[RPBE//rev-vdW-DF2] CHF2 adsorbed on the Rh (100) facet (remark: the same calculation in rev-vdW-DF2 missed its lab check): E_f [HF(g)/CH4(g)/H2(g) reference] = 2.44 eV
[r²SCAN with HSE06 band edges] ordered Hf0.5Zr0.5O2 (P-1), substitutional Ag impurity at the Hf site (Ag_{Hf}), ordered compound, μ_i set to the pure elements (remark: not checked against measurements): formation energy with the Fermi level at midgap = 11.38 eV, thermodynamically stable charge state at E_F = E_VBM + E_g/2 = -2 e
[G0W0@ωB97X-D3(BJ)//ωB97X-D3(BJ)] gaseous SeH(NHMe), name: hydrido(methylamido)selenium: BE of occupied level 7 (levels counted from the highest, degeneracies grouped) = 16.7 eV
[DFT-r2SCAN] amorphous In-Ga-Zn oxide (In:Ga:Zn = 1:4:1), O atom (bonded to 1 In, 1 Ga and 2 Zn; 3.53 Å from the defect) at interstitial H (charge -1; as a hydroxyl; nearest metals Ga at 2.4 Å, Zn at 2.4 Å, Ga at 2.5 Å, Ga at 2.5 Å and In at 2.8 Å) (remark: such values missed their lab check; a learned potential made the glass; metals trap two of the electrons, and in HSE06 such forms are almost never as stable as charge +1): C_Q(¹⁷O) = 4.15 MHz, electric field gradient asymmetry parameter = 0.27
[r²SCAN+rVV10] bare Ru(0001) surface, band of the symmetric Ru-N stretch of N bonded to two C and two Ru (mixed with the motion of the slab's own bonds; one mode per cell) at the reacting site before the step NMe2* → NMe* + CH3* (earlier: NMe2 is adsorbed alone), 1.0 nm² per periodic cell (remark: such values missed their lab check in r2SCAN+rVV10): harmonic vibrational frequency = 319 cm^-1, harmonic vibrational frequency upon H-to-D isotopic substitution = 295 cm^-1
[PBEsol on HSE06 geometries] 4H-SiC, defect pair of a substitutional B impurity at the Si site and a substitutional Sc impurity at the Si site (B_{Si}–Sc_{Si}), 4H polytype, charge -1, spin 1/2, on the hexagonal site of Si and the quasi-cubic site of Si, about Cs symmetry, nucleus: Sc with 5 C at 2.09 to 2.81 Å, part of the defect, 2.15 Å from the atom with the most spin (remark: transition-metal guests' couplings missed their lab check): Fermi contact hyperfine coupling of ⁴⁵Sc = 36.4 MHz, b(⁴⁵Sc) (where A_∥ = a + 2b) = 28.2 MHz
[DFT-PBEsol] low-cristobalite SiO2(101) (single-silanol coverage: 4.9 nm⁻²), band of the C-H stretch of CH bonded to two C and Hf (5 modes per cell) at the reacting site after the step O-Hf(C5H5)(NMe2)(OH)* + H2O → O-Hf(C5H5)(OH)2* + HNMe2 (earlier: HfCp(NMe2)3 binds at O-H and loses NMe2 as HNMe2, then H2O replaces the grafted group's NMe2 with OH, releasing HNMe2), 1.6 nm² per periodic cell (remark: not checked against measurements; the product may have lower forms): absolute IR intensity A per cell (E-field perpendicular to the surface) = 0.5 km/mol
[DFT-PBEsol] cubic NbN (Fm-3m), uniaxial tension along [111] superimposed on a constant hydrostatic pressure of 4 GPa, other stress components relaxed, stress and strain relative to the hydrostatic state (remark: in r2SCAN the structure is unstable, or nearly so, even before it's strained): true stress σ at a tensile strain of 12.5% = 22.1 GPa, true stress σ at a tensile strain of 15% = 27.2 GPa, true stress σ at a tensile strain of 17.5% = 34.2 GPa, true stress σ at a tensile strain of 20% = 42.1 GPa, true stress σ at a tensile strain of 22.5% = 50.5 GPa, true stress σ at a tensile strain of 25% = 58.9 GPa
[r²SCAN-D4//ωB97X-D3(BJ)] the gas-phase protolysis Cu(dmap)2 + CH3OH → Cu(CH3O)(dmap) + Hdmap, Hdmap: 1-dimethylamino-2-propanol, dmap: 1-dimethylamino-2-propoxide (remark: the same calculation in ωB97M-V missed its lab check on transition metals' reaction enthalpies): H(products) − H(reactants) at 298 K = 88.2 kJ mol⁻¹
[DFT-r2SCAN] extra Ni atom in H-free amorphous silicon oxycarbide with 9% C, charge state q = +1, electron chemical potential at midgap, average over the cells' most stable sites (remark: not checked against measurements; the glass is a bond-switching model): solution energy relative to bulk Ni = 2.38 eV, E_sol vs. isolated Ni atom = -2.21 eV
[PBE0-D3(BJ)/SMD//B3LYP-D4] aqueous Ge–O bond-breaking reaction between H2O and Ge(OH)3-OSiH3 (a molecular model of the oxide of SiGe), etchant at 1 mol/L, no additional explicit waters, direct adduct-free path (remark: this method missed its lab check): overall free-energy barrier ΔG‡ (25 °C, largest climb from the reactants or any earlier minimum) = 103.0 kJ mol⁻¹, decadic logarithm of the Eyring–Polanyi rate per bond in s⁻¹ at 25 °C in neat water = -5.2
[DFT-r2SCAN] a-In–Ga–Zn–O with cation ratio In:Ga:Zn = 3:2:1, O atom (bonded to 2 In and 1 Ga; 2.76 Å from the defect) at an O vacancy (charge +2; the missing O was bonded to 4 In; nearest metals In at 2.4 Å, In at 2.4 Å, In at 2.6 Å, In at 2.7 Å and Ga at 3.3 Å) (remark: not checked against measurements; a learned potential made the glass; includes a lasting rearrangement of the glass; without the cell's charged background, about 0.2 eV higher per unit of positive charge; with the core hole its sign may differ): initial-state O 1s core-level binding energy shift relative to the O average in the defect-free film = 0.27 eV, initial-state O 1s core-level binding energy shift relative to the same atom in the defect-free structure = 0.19 eV
[DFT-r2SCAN] Mg on Cu's site in amorphous Cu50Zr50, mean over sites (remark: not checked against measurements; a learned potential made the glass; only 1 site gave a value; sites were chosen for an easy hop of the host's atom): binding energy of the solute–V_Cu pair at neighbouring sites (positive = bound) = 0.42 eV
[ωB97M(2) with measured sublimation enthalpies] reaction Pt(MeCp)(CH3)3(g) + 9 NH3(g) → Pt(s) + 9 HCN(g) + 17 H2(g) (remark: the same calculation in ωB97M-V missed its lab check): 298 K reaction enthalpy = 15.29 eV
[RPBE//rev-vdW-DF2] reaction Zn(C2H5)2(g) + 1/3 [CuI]3(g) → Cu(s) + Zn(C2H5)I(g) + 1/2 C2H4(g) + 1/2 C2H6(g) (remark: this method missed its lab check, putting depositions too far uphill): ZPE-uncorrected reaction energy (electronic energies only) = -0.83 eV, reaction Gibbs energy at 200 °C with all gaseous species at partial pressures of 1 bar = -1.23 eV, reaction Gibbs energy at 300 °C with all gaseous species at partial pressures of 1 bar = -1.30 eV, reaction Gibbs energy at 400 °C with all gaseous species at partial pressures of 1 bar = -1.38 eV
[r²SCAN+rVV10] vacancy-compensated Tm-doped ZrO2 (monoclinic, P21/c) with 12.5% Tm on cation sites and 3.12% vacancies on O sites, fully relaxed Zr28Tm4O62 supercell, one special quasi-random structure (remark: not checked against measurements): relative energy (polar Pca2_1 phase = 0) = -15.3 meV per formula unit
[r²SCAN-D4/SMD//B3LYP-D4] NH3-mediated Si–Ge bond hydrolysis in Si(OH)3–GeH3 (SiGe cluster model) in water, plus 3 explicit H2O, etchant conc. 1 M, proceeding associatively (remark: this method missed its lab check): G_rel of the product complex (25 °C, reference: infinitely separated reactants) = -76.0 kJ mol⁻¹
[G0W0@r²SCAN on r²SCAN+rVV10 geometries] BeO (wurtzite, P6_3mc), fully relaxed cell (remark: the same calculation in HSE06 missed its lab check): calculated band gap = 11.31 eV
[DFT-r2SCAN] amorphous SiO2 sandwiched between Mo(110) electrodes with 1.8 additional O atoms/nm², O atom (bonded to 2 Si at 1.62 Å with an angle of 126°; 3.4 Å from the defect's centre; 4.2 Å into the amorphous SiO2 from the electrode's outer plane) at interstitial F (1.7 Å into the amorphous SiO2 from the electrode's outer plane) in a stack (remark: one small model of the interface; the stack has a lower, rebuilt form): Bader partial charge q of oxygen (ground state) = -1.68 e, core-hole-induced increase in on-site electron occupation for bands within about 1 eV of E_F = 0.00
[RPBE] pristine Hf-O bond near the interface of amorphous HfO2 on one-layer WS2, 2.2 Å into the amorphous HfO2 from interface 1, total charge 0, reaction: Hf-O + HF → Hf-F + H-O (remark: one path at one site in one model; a doubtful saddle; no saddle lies above both ends; not checked against measurements): energy of the transition state relative to the final state = 1.34 eV
[DFT-r2SCAN] W substituting for Al at the Σ9 (221)[1-10] symmetric tilt grain boundary in CsCl-type RuAl, substituting for Al 2.6 Å from the boundary plane, one solute atom per 0.80 nm² (remark: not checked against measurements): ΔE_seg from a substitutional site in bulk RuAl (negative = attractive) = 0.40 eV
[DFT (LDA)] La/Ta co-substituted Pca2₁ HfO2 (La on 6.25% of cation sites, Ta on 6.25% of cation sites), (001) film, 0% biaxial strain, Hf28La2Ta2O64 SQS cell, homogeneous polarization switching with polar and spacer layers interchanged (remark: not checked against measurements): energy barrier for polarization reversal = 54.0 meV per formula unit, ΔE(reversed − initial), same dopant site occupancy = -3.3 meV per formula unit, ferroelectric polarization P_s along c, half of the total reversal 2P_s = 54.5 μC cm⁻²
[RPBE//rev-vdW-DF2] CH3CHCH2(ads) → CH3CHCH(ads) + H(ads) on the Ir(100) surface: forward activation barrier from the adsorbed reactant = 0.38 eV, transition-state energy relative to the gas-phase reactant = -0.31 eV
[HSE06 ΔSCF on r²SCAN+rVV10 geometries] F/a-HfO2 at 6.7 F atoms nm⁻², Ta atom (bonded to 5 Cl, and to F of the surface) of intact adsorbed TaCl5, adsorbed at a surface density of 0.84 × 10¹⁴ per cm² (remark: not checked against measurements; one small patch, and a learned potential made the glass; the surface is metastable, as it has a lower form; less sure, as electrons probably drifted into a level that the hole pulls down; less sure for a transition metal in a compound): E_B(Ta 4f7/2) − E_B(Ta 4f7/2 of Ta bonded to 5 Cl in gas-phase TaCl5) = -0.14 eV
[r²SCAN-D4//ωB97X-D3(BJ)] gaseous Co(CF3)(CO)3, name: tricarbonyl(trifluoromethyl)cobalt (remark: not checked against measurements): VDE of the anion = 3.21 eV
[rev-vdW-DF2//r²SCAN+rVV10] surface-fluorinated β-Ga2O3(010), 11.6 F nm⁻², ligand transfer F* + Al(C2H5)3 → C2H5* + AlF(C2H5)2, which hands C2H5 to a top Ga atom (originally bonded to 3 F and 2 O), 1.37 nm² slab cell (remark: not checked against measurements; the surface is metastable, as it has a lower form): energy of the deepest minimum found relative to the separated reactants = -3.29 eV, ΔE_rxn from the most strongly bound state found to the separated products = 1.85 eV
[DFT-HSE06] V_Si near the interface of HfO2 over SiO2 on Si(110), 6.5 Å into the Si from interface 4, the lower (110) face of Si against SiO2, at a site bonded to 4 Si (remark: one site in one model; a nearby site is lower; a lower state of another sort isn't counted; this method missed its lab check): ε(-1/-2) − E_VBM, Si = 0.88 eV, trap level depth E_c − E_t for the -1/-2 transition, relative to E_c of silicon = 0.24 eV, defect level (-1/-2) above E_V of a-HfO2 = 3.45 eV, E_CBM(a-HfO2) − ε(-1/-2) = 2.10 eV, defect level (-1/-2) above E_V of a-SiO2 = 4.46 eV, E_CBM(a-SiO2) − ε(-1/-2) = 3.02 eV
[RPBE] V(110) with a single V adatom (remark: the same calculation in r2SCAN+rVV10 missed its lab check on barriers; functionals disagree on its spin; the slab's magnetism may be an artefact): hopping diffusion barrier E_hop along the lowest-barrier direction = 0.105 eV
[DFT-PBEsol] a-InGaZnO4 with 6.9 surface OH sites per nm², band of the O-H stretch of OH bonded to Ga and In (2 modes per cell) at the reacting site before the step O-H* + AlMe3 → O-AlMe2* + CH4, 1.2 nm² per periodic cell (remark: not checked against measurements; one small patch, and a learned potential made the glass; rough, from few k-points): IR intensity per cell summed over both in-plane directions = 51 km/mol
[r²SCAN ΔSCF on r²SCAN+rVV10 geometries] TiN(111) slab capped by a complete layer of NH in place of the next N plane, surface N atom (bonded to 3 Ti, and to Ti of the adsorbate; 0.1 Å above the adsorbate-free surface's top heavy atom) beside the adsorbed product of the step N-TiCl3* + H → N-TiCl2* + HCl (earlier: TiCl4 binds at N-H and loses Cl as HCl), adsorbed at a surface density of 1.08 × 10¹⁴ per cm² (remark: its lab check passed, but had no case like this; an idealized termination; the product may have lower forms): N 1s core-level binding energy (CLBE, Fermi-level reference, aligned to one measured peak) = 396.36 eV, ΔE_B(N 1s) relative to the substrate line = -0.86 eV, initial-state contribution to the N 1s core-level shift relative to the substrate peak = -0.88 eV, final-state contribution to the N 1s core-level shift relative to the substrate peak = 0.02 eV
[DFT-PBEsol] polar orthorhombic (Pca21) ZrO2 with Ho on 18.8% of the cation sites and compensating vacancies on 4.69% of the O sites, fully relaxed Zr26Ho6O61 supercell, one special quasi-random structure (remark: not checked against measurements; the polar phase is strongly distorted; a more distorted form of the stress-free polar phase is lower): orientationally averaged ε_∞ = 5.24
[DFT-r2SCAN] cubic CaO (Fm-3m), (100) cleavage, cleavage across an interplanar gap of 2.40 Å, exposing Ca and O atoms on each side (remark: on a k-mesh that may miss the band edges): calculated E_g with the two halves rigidly pulled apart by 0.15 Å = 4.26 eV, calculated E_g with the two halves rigidly pulled apart by 0.3 Å = 4.22 eV, calculated E_g with the two halves rigidly pulled apart by 0.45 Å = 4.19 eV, calculated E_g with the two halves rigidly pulled apart by 0.6 Å = 4.16 eV, calculated E_g with the two halves rigidly pulled apart by 0.8 Å = 4.14 eV, calculated E_g with the two halves rigidly pulled apart by 1.05 Å = 4.12 eV